DFT results

formula; symmetry; case; theory; remark; result
WCrO4; Immm; -; r2SCAN; -; volume 10.5 Å³ per atom
Y2Ta3Si4; P21/c; -; PBE; -; "density 8.58 g/cm³; energy above competing phases -51 meV/atom; cohesive energy 6.44 eV/atom; states at Fermi level 0.44 per eV per atom"
Ti9N; P63/mmc; -; r2SCAN; -; calculated band gap 0.00 eV
FeSO3; Pnma; -; r2SCAN+U; -; density 3.99 g/cm³
FeMnCa2O5; Ima2; -; r2SCAN+U; -; volume 12.3 Å³ per atom
CrGaF6; R-3; -; r2SCAN; -; volume 11.6 Å³ per atom
Ba2Ni3O5; I-4m2; -; r2SCAN; -; "largest atomic moment 1.48 μB; magnetisation 0.00 T; lead of parallel spins over the best other order -192 meV per magnetic atom"
Y2CF2; R-3m; -; r2SCAN+rVV10; -; magnetic moment 0.00 μB per atom
NiPd; R-3m; -; r2SCAN; -; "density 10.48 g/cm³; cohesive energy 4.30 eV/atom; states at Fermi level 0.91 per eV per atom"
HgSr2F6; P-62m; -; G0W0 with spin-orbit coupling; -; calculated band gap 6.31 eV
double perovskite RuNiLa2O6; -; -; HSE06; -; "largest atomic moment 1.71 μB; magnetisation 0.38 T; lead of parallel spins over the best other order 5 meV per magnetic atom"
LaB2N3; P-62m; -; r2SCAN; -; formation energy -1.49 eV per atom
InPtY; Pnma; non-spin-polarized; r2SCAN; -; bulk modulus 109 GPa
CaThB2N4; R32; -; r2SCAN+rVV10; -; formation energy -1.56 eV per atom
defect pyrochlore CrNiRbF6; Imma; -; r2SCAN+U; the magnetic order is undecided; "largest atomic moment 2.39 μB; magnetisation 0.09 T; lead of parallel spins over the best other order -6 meV per magnetic atom"
BaLaCuSe3; Cmcm; -; HSE06; -; volume 28.2 Å³ per atom